| crystal | symmetry | case | method | remark | ¹⁷O principal hyperfine coupling constant (smallest in magnitude) [MHz] | ¹⁷O principal hyperfine coupling constant (middle by magnitude) [MHz] | principal component of A(¹⁷O) with the largest absolute value [MHz] | core contribution to the ¹⁷O Fermi contact term [MHz] |
|---|---|---|---|---|---|---|---|---|
| monoclinic HfO2 | P21/c | Lu on Hf's site next to Zr on Hf's site, charge 0, spin 1/2, about C1 symmetry, nucleus: O with 2 Hf at 2.11 to 2.21 Å and 1 Lu at 2.25 Å, with the most spin | HSE06 | - | 75.4 | 76.3 | -283 | 101 |
| HZO (HfZrO4) | No. 7 | Hf-site Cr, polar orthorhombic phase, Hf and Zr in alternate (001) planes, charge -1, spin 3/2, about C1 symmetry, nucleus: O with 1 Cr at 1.94 Å and 2 Zr at 2.02 to 2.17 Å, 1.94 Å from the atom with the most spin | HSE06 | - | -0.05 | 0.61 | 6.21 | -0.16 |
| alpha-Al2O3 | R-3c | Si on Al's site next to Y on Al's site, charge 0, spin 1/2, about C3 symmetry, nucleus: O with 4 Al at 1.86 to 2.00 Å, 4.91 Å from the atom with the most spin, mean of 3 alike | HSE06 | this charge is never the stable one | -2.50 | -2.55 | -4.16 | 0.30 |
| monoclinic gallium(III) oxide | - | Ga-site Mg adjacent to Ga-site Sn, charge +1, spin 1/2, on the Ga site with 6 O at a mean 2.00 Å and the Ga site with 6 O at a mean 2.00 Å, about C1 symmetry, nucleus: O with 2 Ga at 1.81 to 1.82 Å and 1 Mg at 1.98 Å, 2.89 Å from the atom with the most spin | HSE06 | - | 0.00 | 0.16 | -15.1 | 4.01 |
| monoclinic zirconium dioxide | - | Zr-site La adjacent to Zr-site Nb, charge +1, spin 1/2, about C1 symmetry, nucleus: O with 1 O at 2.10 Å and 4 Zr at 2.21 to 2.51 Å, with the most spin | HSE06 | a lower, rearranged state exists | 4.10 | 5.10 | -229 | 67.2 |